DFT results

According to DFT-PBE, Ni2AgCuAl2 in Amm2 (+1.2% biaxial strain in the (001) plane) has a mean density of states in a window of roughly ±0.2 eV centred on EF of 0.386 states/eV per atom. At the rev-vdW-DF2 level, ordered Hf0.75Zr0.25S2 in C2/m (+3% uniaxial strain along [001]) (remark: doubtful) shows an electron effective mass of 0.56 m_0. At the HSE06@PBE level, K2TeOF4 in Cmcm shows a calculated minimum vertical band gap of 6.685 eV. At the DFT-PBEsol level, intermetallic MgCuZn in Imma (-0.8% biaxial strain in the (001) plane) shows a volume per atom of 15 Å³/atom.